DD-RSH-CAM gives interstitial Cu in zinc(II) selenide a nearest-neighbour Cu–Se distance, charge state +1 of 2.48 angstrom.